{"compound": "N on O's site in amorphous InGaZnO4 of low density (4.75 g/cm³)", "system": "at an O site originally bonded to Ga at 1.83 Å, Zn at 2.00 Å, In at 2.06 Å", "method": "r2SCAN", "remark": "a learned potential made the glass; not checked against measurements, and a related check on crystals missed; the RPA puts such levels lower in energy; one site in one model", "transition level ε(+1/-1) measured down from the CBM [eV]": 0.79}